Simulation summary

1T-PtTe2, neutral hydrogen interstitial (H_i), 27-atom host supercell
functional: PBE
density of states within about 0.4 eV of the Fermi level: 0.379 states/eV per atom

tetragonal Mn2As [P4/nmm], Bi substituting for As, 1 in 8
functional: PBE
density of states within about 0.4 eV of the Fermi level: 0.715 states/eV per atom
spin polarisation near the Fermi level: -20.81 %
net spin moment of the cell: 40.44 μB
largest spin moment on one atom: 3.151 μB

BaCaSb4 [Pm]
functional: PW91
density of states within about 0.4 eV of the Fermi level: 0.269 states/eV per atom

orthorhombic CoTe2 [Pnnm], Ni substituting for Co, 12.5% Ni
functional: PBE
density of states within about 0.4 eV of the Fermi level: 0.739 states/eV per atom
largest spin moment on one atom: 0.003 μB

ordered Ge0.125Si0.875 [R3], neutral missing silicon atom (v_Si) (site 3 of 3), 32-atom host supercell
functional: GFN1-xTB (tight binding)
density of states within about 0.4 eV of the Fermi level: 0.291 states/eV per atom

InAlNSb [R3m]
functional: PBEsol
remark: doubtful
density of states within about 0.4 eV of the Fermi level: 0.259 states/eV per atom

ZrTi2 [P6/mmm], yttrium incorporated on the zirconium sublattice (Y_Zr), 25% Y-doped
functional: PBE+SOC
density of states within about 0.4 eV of the Fermi level: 1.104 states/eV per atom

IrAl5Cu [P-6m2], gold incorporated on the aluminum sublattice (Au_Al) (site 6 of 6), 10% Au-doped
functional: PW91
density of states within about 0.4 eV of the Fermi level: 0.409 states/eV per atom

Fe2Ni3 [Immm]
functional: r2SCAN
density of states within about 0.4 eV of the Fermi level: 0.726 states/eV per atom
spin polarisation near the Fermi level: -61.67 %
largest spin moment on one atom: 2.997 μB

ordered Hf0.5Zr3.5C3N [C2/m]
functional: r2SCAN
density of states within about 0.4 eV of the Fermi level: 0.175 states/eV per atom
energy of mixing from HfZr7N8 and HfZr7C8 in the C2/m structure: -51.97 meV/atom

HfNbAlC [P-3m1], scandium incorporated on the hafnium sublattice (Sc_Hf), 12.5% Sc-doped
functional: PBE
density of states within about 0.4 eV of the Fermi level: 0.356 states/eV per atom

LaCu2Ge2 [I4/mmm], silicon incorporated on the germanium sublattice (Si_Ge), 25% Si-doped
functional: PBE
density of states within about 0.4 eV of the Fermi level: 0.289 states/eV per atom

NbS2, nanosheet
functional: PBEsol
remark: doubtful
density of states within about 0.4 eV of the Fermi level: 0.670 states/eV per atom

In2GaTe3 [P-3m1], tin incorporated on the gallium sublattice (Sn_Ga), 1 out of 4
functional: WC
density of states within about 0.4 eV of the Fermi level: 0.465 states/eV per atom

ordered Si3.5Ge0.5C3 [Cm], aluminum incorporated on the silicon sublattice (Al_Si) (site 2 of 7), 14.3% Al-doped
functional: WC
remark: doubtful
density of states within about 0.4 eV of the Fermi level: 0.107 states/eV per atom

Ca4Li5Al3 [P2/m]
functional: PBEsol
density of states within about 0.4 eV of the Fermi level: 0.595 states/eV per atom